At the ωB97M-V//r2SCAN+rVV10 with a CCSD(T) cluster correction level, the etch step (*O)3Si(OH) + HF(g) + H2O(g) → (*O)2SiF(OH) + *OH + H2O(g) (HF breaking the Si-O back bond, with H2O as the proton's relay) on amorphous SiO2 with 4.1 OH per nm² (at a site where one Si atom starts bonded to O at 1.59, O at 1.61, O at 1.64, O at 1.65 Å, 1.45 nm² cell) (remark: r2SCAN+rVV10 missed its lab check on barriers; one patch of a glass that a learned potential made; one site of one small amorphous model; the surface is metastable, as it has a lower form) shows an activation barrier (from the adsorbed state) of 1.02 eV, a transition-state energy (relative to the separated reactants) of -0.21 eV and a reverse barrier (from the adsorbed products) of 1.59 eV.